First-principles data

diffusion of the interstitial C along the Σ5 (210)[001] symmetric tilt grain boundary in fluorite NiSi2; r²SCAN (remark: not checked against measurements); segregation energy from the same defect in bulk NiSi2 (negative if bound): -2.89 eV